Calculated properties

Q: What does DFT-HSE06 give for rhombohedral barium nickel phosphide (Ba2NiP) (R3m, rhombohedral)?
A: The density of states within about 0.2 eV of the Fermi level is 0.539 states/eV per atom and the mean Fermi velocity is 4.102 10⁵ m/s.

Task: estimate the SG4 result for a film with its surfaces parallel to the (110) planes of MgHfZrAg intermetallic (about 9 Å thick, with Au for the outermost Ag).
Answer: density of states within about 0.2 eV of the Fermi level 0.882 states/eV per atom

Q: What does DFT-r2SCAN give for rhombohedral Co2AgCu intermetallic (R-3m, rhombohedral)?
A: The density of states within about 0.2 eV of the Fermi level is 0.503 states/eV per atom, the mean Fermi velocity is 5.441 10⁵ m/s, the spin polarisation near the Fermi level is -46.83 % and the largest spin moment on one atom is 1.980 μB.

Q: What does DFT (LDA) give for the (11-20) surface of Ti4CP2N (P-3m1) (7.8 Å film)?
A: The density of states within about 0.2 eV of the Fermi level is 0.472 states/eV per atom.

Q: What does MGGAC give for the (010) surface of ScTa2Ru (Immm) (9.0 Å film)?
A: The density of states within about 0.2 eV of the Fermi level is 0.831 states/eV per atom.

Q: What does DFT-HSE06 give for trigonal CoAg3Cu2 intermetallic (P3m1, trigonal)?
A: The density of states within about 0.2 eV of the Fermi level is 0.259 states/eV per atom, the spin polarisation near the Fermi level is -12.16 % and the largest spin moment on one atom is 1.956 μB.

Task: estimate the DFT-PBEsol result for the (11-20) surface of MnCu3Al6 (P3m1) (8.2 Å film).
Answer: density of states within about 0.2 eV of the Fermi level 0.463 states/eV per atom and largest spin moment on one atom 3.009 μB

Task: estimate the DFT-HSE06 result for a (001) slab of triclinic Ag5In4 intermetallic (P-1, triclinic) (8.8 Å film).
Answer: density of states within about 0.2 eV of the Fermi level 0.372 states/eV per atom